* trigonal GaAlInP3(11-20) surface [P3m1], 5.9 Å film: DFT-PBE (remark: doubtful: it includes the strain energy of another functional's geometry) γ_surf 0.74 J/m^2
* monoclinic nickel thiophosphate (NiPS3) [C2/m], neutral vacancy on the sulfur sublattice (V_S) (site 1 of 2), 30-atom cell: rev-vdW-DF2 largest displacement of a host atom 0.327 angstrom
* NbCrN [P4/nmm], Mo substituting for Cr, 1 in 8: DFT-PBE cell length a 3.033 angstrom, c-axis length 7.433 angstrom, average distance from the dopant site to its nearest neighbor 2.131 angstrom, relative variation of the volume per atom 1.463 %
* monoclinic Sc3AlGa2N6 [C2/m]: SCAN (remark: doubtful: it includes the strain energy of another functional's geometry) ΔE_mix vs. R-3m ScGaN2 and R-3m ScAlN2 3.533 meV per atom
* wurtzite aluminium phosphide(11-20) surface, 11.7 Å film: rSCAN VBM depth below vacuum 6.09 eV
* orthorhombic NbWSi4(100) surface [Cmmm], 9.1 Å film: DFT-PBE electronic density of states near the Fermi level (within about 0.2 eV) 0.559 states/eV per atom
* Cs4Ga3BSe12 [P1]: SevenNet-0 (machine-learned potential) volume per atom 34.5 Å³/atom
* Pd2Si [P-62m]: DFT-r2SCAN (remark: doubtful: it includes the strain energy of another functional's geometry) ΔHf -0.68 eV/atom; vs experiment: formation enthalpy = -240 kJ/mol (298 K)
* TiSnTaS6 [P3m1], neutral Ti vacancy, 36-atom cell, from the pure elements: SevenNet-0 (machine-learned potential) (remark: doubtful: it includes the strain energy of another functional's geometry) formation energy E_f 6.51 eV
* monoclinic tungsten diarsenide (WAs2) [C2/m], (100) surface plane, 4.0 Å film: DFT-PBE γ_surf 1.14 J/m^2
* WMoS4 [Cm]: PET-OMAD-S+D3(BJ) (machine-learned potential) volume per atom 16.3 Å³/atom
* half-Heusler ScNiSb [F-43m], neutral Ni vacancy, 24-atom cell, from the pure elements: DFT-r2SCAN formation energy E_f 1.06 eV
* monoclinic Hf3S4Se2 [C2/m]: r2SCAN+D3(BJ) volume per atom 23.4 Å³/atom
* trigonal ordered In0.5Ga0.5S [P-3m1], isolated sheet, 1 layer: HSE06@PBE calculated smallest valence-to-conduction band gap at the same k-point 2.948 eV
* rhombohedral PbSiGe2 [R3m]: DFT (LDA) electronic density of states near the Fermi level (within about 0.4 eV) 0.167 states/eV per atom
* tetragonal AgPt [P4/mmm]: DFT-PBE (remark: doubtful: the cell and its end members may not have kept one structure) ΔE_mix vs. Fm-3m Pt and Fm-3m Ag 51.85 meV per atom
* CdGeN2 [P3m1], (11-20) surface, 6.6 Å film: DFT-PBEsol calculated smallest valence-to-conduction band gap at the same k-point 0.261 eV
* bcc Fe [Im-3m]: AM05 net magnetization 2.12 μB/atom; vs experiment: saturation moment per atom = 2.22 μB (bulk)
* hexagonal Nb3VC2N2(11-20) surface [P-6m2], 3.6 Å film: PET-MAD-S 1.6 (machine-learned potential) γ_surf 1.89 J/m^2
* InN [F-43m], (110) surface, 7.1 Å film: DFT-PBE (remark: doubtful: it includes the strain energy of another functional's geometry) γ_surf 1.30 J/m^2
* orthorhombic Re3N [Amm2], under +3% of biaxial strain in the (11-20) plane: DFT (LDA) electronic density of states near the Fermi level (within about 0.4 eV) 0.474 states/eV per atom
* monoclinic ordered W0.5Mo0.5(100) surface [C2/m], 4.4 Å film: vdW-DF-cx (remark: doubtful: it includes the strain energy of another functional's geometry) γ_surf 3.50 J/m^2
* Ni2GeSi [Pmn21]: DFT-PBEsol electronic density of states near the Fermi level (within about 0.2 eV) 0.310 states/eV per atom
* monoclinic Bi4AsTe2Se2Br [Cm]: PBE+D3(BJ) ΔHf -0.27 eV/atom